Calculated properties

- Sc5TaC4 (space group C2/m, No. 12): r²SCAN+rVV10 V/N 14.8 Å^3/atom
- Ti3RhC2 (space group P63/mmc, No. 194): r2SCAN V/N 11.8 Å^3/atom
- CsScS2 (space group R-3m): HSE06 theoretical Eg (direct) 3.45 eV, theoretical band gap in the presence of spin-orbit coupling 2.55 eV
- ThTi2O6 (space group C2/m, No. 12): r²SCAN+U total magnetic moment per atom 0.00 Bohr magnetons per atom